DFT results

[DFT (r2SCAN)] a regular C-C bond with added H and OH near the interface of SiO2 on the polar faces of 4H-SiC (model 4), 1.1 Å into the 4H-SiC from interface 1, the Si face, (0001), of 4H-SiC against SiO2 (remark: one site in one model; this method missed its lab check): relaxed O-H bond length, charge 0 = 0.961 Å, ωe of the O-H stretch, charge state 0 = 3788 cm^-1, fundamental O-H stretch frequency (anharmonic), charge state 0 = 3599 cm^-1, O-D stretch frequency in the harmonic approximation, charge state 0 = 2758 cm^-1, anharmonic O-D stretch wavenumber at charge state 0 = 2657 cm^-1
[DFT (r2SCAN)] an O vacancy with added H near the interface of amorphous Al2O3 on β-Ga2O3(-201), 1.4 Å into the amorphous Al2O3 from interface 1 (remark: one site in one model; the passivant doesn't stay bonded at the defect; its depth differs with its charge; this method missed its lab check): relaxed O-H bond length, charge +3 = 0.973 Å, ωe of the O-H stretch, charge state +3 = 3628 cm^-1, fundamental O-H stretch frequency (anharmonic), charge state +3 = 3447 cm^-1, O-D stretch frequency in the harmonic approximation, charge state +3 = 2641 cm^-1, anharmonic O-D stretch wavenumber at charge state +3 = 2544 cm^-1
[DFT (r2SCAN)] a Si vacancy with added 3 H near the interface of amorphous SiO2 on amorphous InGaZnO4, 1.8 Å into the amorphous SiO2 from interface 1 (remark: one site in one model; this method missed its lab check): relaxed O-H bond length, charge +1 = 1.003 Å, ωe of the O-H stretch, charge state +1 = 2899 cm^-1, fundamental O-H stretch frequency (anharmonic), charge state +1 = 2420 cm^-1, O-D stretch frequency in the harmonic approximation, charge state +1 = 2111 cm^-1, anharmonic O-D stretch wavenumber at charge state +1 = 1864 cm^-1